Simulation summary

Q: What does r²SCAN give for monoclinic Tl2MnFeS4 (C2)?
A: The calculated least direct gap is 0.37 eV.

Task: estimate the HSE result for trigonal SrBe2CrN4 (P31c).
Answer: calculated least direct gap 2.57 eV